Computed values

formula & case & functional & remark & result \\
\hline
*RhCl(PF₃)₂ + *H → *Rh(PF₃)₂ + *HCl on the mixed Al/Rh-terminated RhAl(110) surface & - & rev-vdW-DF2 & this method puts whole depositions too far uphill & surface reaction energy ΔE, each adsorbate in its own cell 0.66 eV \\
dissociation of H from adsorbed SiH$_2$OC(CF$_3$)(CHC(CF$_3$)(O)), leaving SiHOC(CF$_3$)(CHC(CF$_3$)(O))* with H* also adsorbed, at Ru(0001) & - & optB88-vdW//rev-vdW-DF2 & not checked against measurements & surface reaction energy ΔE, each adsorbate in its own cell -0.09 eV \\
elementary step cyclo[CCHCHCH(O)CHCH]* → cyclo[CCCHCH(O)CHCH]* + H* on the Mo(110) surface & - & optB88-vdW//rev-vdW-DF2 & not checked against measurements & surface reaction energy ΔE, each adsorbate in its own cell -0.56 eV \\
a-Si$_3$N$_4$ with 4.3 NH$_2$/nm² and 4.3 NH/nm² & reaction RuCpEt(CO)2 → Ru(C5H5)Et(CO)* + CO (RuCpEt(CO)2 = dicarbonyl(cyclopentadienyl)(ethyl)ruthenium), 1.16 nm² supercell & HSE06-D3(BJ)//r²SCAN+rVV10 & not checked against measurements; its edge-sharing tetrahedra may be unusually reactive; one patch of a glass that a learned potential made; the slab has a lower form & reaction energy from the separated reactants to the adsorbed products 0.21 eV; net reaction energy with reactants and products at infinite separation 0.54 eV; E$_{des}$ of the gaseous product 0.33 eV \\
the reaction CH3OH* → CH2OH* + H* on Si-terminated MnP-type RhSi(011) (axes b < a < c) & - & r²SCAN+rVV10//rev-vdW-DF2 & not checked against measurements & surface reaction energy ΔE, each adsorbate in its own cell 0.30 eV \\
the reaction CHCHC* → CCHC* + H* on Al-terminated Al3Ta(110) & - & r²SCAN+rVV10//rev-vdW-DF2 & not checked against measurements & surface reaction energy ΔE, each adsorbate in its own cell 0.72 eV \\
elementary step CH$_3$N* → CH$_3$* + N* on the Si-terminated (011) surface of PtSi (axes b < a < c) & - & r²SCAN+rVV10//rev-vdW-DF2 & not checked against measurements; the surface itself rearranges & surface reaction energy ΔE, each adsorbate in its own cell -0.22 eV \\
reaction Ti(CH3CH(CH2)CH3)CpCl2* + H* → TiCpCl2* + CH3CH(CH3)CH3* on Al-terminated Al3Ti(110) & - & r²SCAN+rVV10//rev-vdW-DF2 & this method puts whole depositions too far uphill; may include the slab's own magnetism & surface reaction energy ΔE, each adsorbate in its own cell -1.61 eV \\
amorphous InGaZnO$_4$ with 6.9 OH/nm² & reaction O-H* + HfCl4 → O-HfCl3* + HCl (first ligand exchange), 1.16 nm² surface cell & ωB97M-V//r²SCAN+rVV10 & not checked against measurements; one patch of a glass that a learned potential made & net reaction energy including product desorption, from separated reactants to separated products -1.51 eV; ΔE$_{rxn}$ from the separated reactants to the adsorbed products, prior to desorption -1.94 eV; desorption energy of the gas-phase product 0.43 eV \\
cyclo[C(C)CCHCHCH]* → CCHCHCHCC* on Ir(111) & - & r²SCAN+rVV10//rev-vdW-DF2 & not checked against measurements & surface reaction energy ΔE, each adsorbate in its own cell -0.30 eV \\
SiOCH model surface of methylated a-SiO$_2$ (2.8 Si-CH$_3$/nm², 1.4 OH/nm²) & reaction OH* + HexSH → C6H13S* + H2O (HexSH = hexanethiol), 1.45 nm² supercell & ωB97M-V//r²SCAN+rVV10 with a CCSD(T) cluster correction & not checked against measurements; one patch of a glass that a learned potential made; the slab may have a lower form & reaction energy from the separated reactants to the adsorbed products -0.06 eV; net reaction energy with reactants and products at infinite separation 0.27 eV; E$_{des}$ of the gaseous product 0.33 eV \\
reaction Ti(CH3CH(CH3)O)2* + H* → Ti(CH3CH(CH3)O)* + CH3CH(CH3)OH* on Si-terminated C54-TiSi2(111) & - & r²SCAN+rVV10//rev-vdW-DF2 & this method puts whole depositions too far uphill & surface reaction energy ΔE, each adsorbate in its own cell 0.97 eV \\
elementary step W(C$_2$H$_4$)F$_5$* + * → WF$_5$* + C$_2$H$_4$* on W(110) & - & optB88-vdW//rev-vdW-DF2 & this method puts whole depositions too far uphill; a bond is so stretched that an adsorbate may be little more than its pieces & surface reaction energy ΔE, each adsorbate in its own cell -1.15 eV \\
*Mo(CO)₄ → *Mo(CO)₃ + *CO on the Si-terminated (112) facet of tetragonal-phase MoSi₂ & - & rev-vdW-DF2 & this method puts whole depositions too far uphill & surface reaction energy ΔE, each adsorbate in its own cell -0.26 eV \\
amorphous HfO$_2$ with 6.7 OH/nm² & reaction [C6H5N]H* + Hf(NMe2)4 → [C6H5N]Hf(NMe2)3* + HNMe2 (Hf(NMe2)4 = tetrakis(dimethylamido)hafnium) at a full inhibitor layer of aniline (bound by aniline + OH* → C6H6N* + H2O; 4.2 per nm²), 1.19 nm² supercell & r²SCAN+rVV10 & not checked against measurements; one patch of a glass that a learned potential made & net reaction energy with reactants and products at infinite separation 1.03 eV \\
Re(0001) with 8.6 F/nm² on the terrace & etch step *ReF3 + *F → ReF4(g) (the Re is an adatom, and takes F from the terrace), 1.05 nm² surface cell & r²SCAN+rVV10 & not checked against measurements & E$_{rxn}$ to the adsorbed product state -0.17 eV \\
otherwise H-terminated Si(001)-(2×1) with rebonded SB steps & reaction BH2* + H* → BH* + H2(g) (elimination from an adsorbed fragment; the group's H leaves with the other site's H) at two neighbouring rebonded atoms at a step's foot (Si-BH2 and Si-H), 4.73 nm² surface cell & HSE06-D3(BJ)//r²SCAN+rVV10 & not checked against measurements; a state with two lone dangling bonds may have a lower, spin-polarized form; other bonds change too; the initial surface has a lower form; the path's product lies well above the lowest; the surface rearranged as it relaxed & reaction energy to the separated products 1.59 eV \\
the reaction AlHCl* → AlH* + Cl* on Al/Sc-terminated Al3Sc(111) & - & r²SCAN+rVV10//rev-vdW-DF2 & this method puts whole depositions too far uphill & surface reaction energy ΔE, each adsorbate in its own cell 0.01 eV \\
CH$_3$CHCHC* dissociation to CH$_3$CCHC* + H* at the (0001) surface of cobalt & - & rev-vdW-DF2 & not checked against measurements & surface reaction energy ΔE, each adsorbate in its own cell -0.06 eV \\
the reaction CH3CH(CH3)OH* → CH3CH(CH2)OH* + H* on Ni(111) & - & RPBE//rev-vdW-DF2 & not checked against measurements & surface reaction energy ΔE, each adsorbate in its own cell 0.46 eV \\
elementary step *CuO(Me-amd) → *Cu(Me-amd) + *O over Cu(111) & Me-amd: N,N'-dimethylacetamidinate & optB88-vdW//rev-vdW-DF2 & this method puts whole depositions too far uphill & surface reaction energy ΔE, each adsorbate in its own cell 0.57 eV \\
α-AlF$_3$(01$\bar{1}$2) at its fivefold-coordinated site & ligand transfer F* + TiCl4 → Cl* + TiFCl3, which hands Cl to a top Al atom (originally bonded to 5 F), 1.92 nm² surface cell & ωB97M-V//r²SCAN+rVV10 & not checked against measurements; the ligand ends on another atom & reaction energy ΔE = E(separated products) − E(separated reactants) 0.07 eV; desorption energy of the volatile product 0.57 eV \\
elementary step CH$_3$OH* → CH$_3$O* + H* on the Si-terminated (011) surface of IrSi (axes b < a < c) & - & RPBE//rev-vdW-DF2 & not checked against measurements & surface reaction energy ΔE, each adsorbate in its own cell -0.78 eV \\
adsorbate-free Si$_{0.5}$Ge$_{0.5}$(001)-(2×1) with its in-plane lattice constrained to that of Si (−2.0%) & reaction B (adatom) + Si (top layer) → B (top layer) + Si (adatom) (an adatom's exchange into the top layer), 2.36 nm² surface cell & HSE06-D3(BJ)//r²SCAN+rVV10 & not checked against measurements; its electronic state is in doubt; one random arrangement of the alloy & reaction energy ΔE -0.39 eV; reaction energy into the product at the optimal site identified -0.67 eV \\
the reaction Ta(CH3)2NCl2* → Ta(CH3)2Cl2* + N* on N-terminated ε-TaN(10-11) & - & RPBE//rev-vdW-DF2 & this method puts whole depositions too far uphill & surface reaction energy ΔE, each adsorbate in its own cell 0.52 eV \\
amorphous TiO2 with 4.1 OH per nm² & reaction RuCpEt(CO)2 → Ru(C5H5)Et(CO)* + CO (RuCpEt(CO)2 = dicarbonyl(cyclopentadienyl)(ethyl)ruthenium), 1.46 nm² cell & rev-vdW-DF2//r²SCAN+rVV10 & not checked against measurements; one patch of a glass that a learned potential made & reaction energy from the separated reactants to the adsorbed products 0.95 eV; net reaction energy with reactants and products at infinite separation 1.22 eV; E$_{des}$ of the gaseous product 0.27 eV \\
the reaction CHNH* → CNH* + H* on Co/Si-terminated CoSi2(110) & - & optB88-vdW//rev-vdW-DF2 & not checked against measurements & surface reaction energy ΔE, each adsorbate in its own cell 0.87 eV \\
reaction Si2* → 2 Si* on Al-terminated θ-CuAl2(001) & - & optB88-vdW//rev-vdW-DF2 & not checked against measurements & surface reaction energy ΔE, each adsorbate in its own cell -0.64 eV \\
TiH(NH$_2$)* → Ti(NH$_2$)* + H* on N/Ti-terminated TiN(100) & - & rev-vdW-DF2 & this method puts whole depositions too far uphill & surface reaction energy ΔE, each adsorbate in its own cell 1.38 eV \\
CHNH* → HCN* + H* on the Al-terminated RuAl(100) surface & - & RPBE//rev-vdW-DF2 & not checked against measurements & surface reaction energy ΔE, each adsorbate in its own cell 0.62 eV \\
amorphous Al2O3 with 7.2 OH per nm² & reaction [C4H7O2]* + MoCl5 → Cl* + [C4H7O2]MoCl4* at a full inhibitor layer of butanoic acid (bound by nPrCOOH + OH* → C4H7O2* + H2O; 4.5 per nm²), less one molecule per cell,, 1.11 nm² cell & rev-vdW-DF2//r²SCAN+rVV10 & not checked against measurements; one patch of a glass that a learned potential made; the reference layer relaxed to a lower form; the slab has a lower form & reaction energy from the separated reactants to the adsorbed products 0.24 eV \\
native oxide of Co metal (wurtzite CoO(0001) model, 5.7 bridging OH groups per nm²) & reaction MoCl5 → MoCl4* + Cl* at a full inhibitor layer of aniline (bound by aniline + OH* → C6H6N* + H2O; 3.6 per nm²), 1.40 nm² supercell & r²SCAN+rVV10 & not checked against measurements; other bonds change too & reaction energy from the separated reactants to the adsorbed products -2.87 eV \\